DFT results

an unsupported 8-cation-layer Hf0.5Zr0.5O2 (100) slab cleaved from the tetragonal P42/nmc phase (indexed on a 3.6 × 3.6 × 5.2 Å cell, Hf and Zr in alternate planes, with 2 H2O taken up on each face per 37 Å² cell) was studied in one-shot HSE06 on r2SCAN+rVV10 orbitals and geometries (remark: not checked against measurements; sensitive to the arrangement of H; the k-mesh can miss a band edge), where its IP (average of both sides) equals 6.25 eV, its electron affinity referenced to the mean vacuum level of the two surfaces equals 0.75 eV and its theoretical bandgap (counting any surface states) equals 5.5 eV.

an unsupported 8-cation-layer ZrO2 (112) slab cleaved from the tetragonal P42/nmc phase (indexed on a 3.6 × 3.6 × 5.2 Å cell, with 1 × (O replaced by 2 F) on each face per 37 Å² cell) was studied in HSE06 on r2SCAN+rVV10 geometries (remark: this method missed its lab check; it may have no barrier to the lower form; only metastable; the k-mesh can miss a band edge), where its ionisation energy I from bulk E_v (mean of top and bottom faces) equals 9.59 eV.

Within one-shot HSE06 on r2SCAN+rVV10 orbitals and geometries, an unsupported 4-cation-layer (101) slab cleaved from ferroelectric o-HfO2 (Pca21) (polar axis c, bare) (remark: this method missed its lab check; the k-mesh can miss a band edge) is found to have a bulk-based ionization potential (IP) of the positive polar face of 6.69 eV and an IE from the bulk valence band edge (P⁻ face) of 7.82 eV.